{"compound": "4H-SiC", "space_group": "P63mc", "system": "Cd on Si's site, 4H polytype, hexagonal (h) Si site, charge -2", "method": "PBEsol", "remark": "from a small supercell, whose images affect the defect strongly", "on-site force constant of Cd along the softest direction [eV/Å²]": 15.3, "intermediate principal value of the onsite force-constant tensor Φ_ii of the cadmium atom [eV/Å²]": 15.6, "on-site spring constant k_max of cadmium in the direction of greatest stiffness [eV/Å²]": 15.6}